ThSnS (thorium tin sulfide) (P4/nmm, No. 129) / r2SCAN+rVV10 / ΔHf -1.54 eV/atom